First-principles data

We ran r2SCAN molecular dynamics on one impact of a neutral 50 eV Ar atom on α-cristobalite SiO<sub>2</sub>(101) at 4.9 single silanols nm⁻² after addition of HF (2.5 nm⁻²) (normal incidence, aim point 0.1 Å from the highest-lying Si, line–atom distances 0.65 Å (F, 0.4 Å above top) and 0.10 Å (Si, 1.1 Å below top), 0 K slab, depth = distance below the highest host atom, negative when above) (remark: one trajectory, not a mean) and found that its projectile d<sub>NN</sub> (t = 26.1 fs) is 1.88 angstrom, its projectile d<sub>NN</sub> (t = 35.7 fs) is 1.82 angstrom, its projectile d<sub>NN</sub> (t = 63.4 fs) is 2.90 angstrom, its projectile d<sub>NN</sub> (t = 105.4 fs) is 2.41 angstrom, its projectile d<sub>NN</sub> (t = 153.4 fs) is 2.76 angstrom and its projectile d<sub>NN</sub> (t = 186.4 fs) is 3.74 angstrom.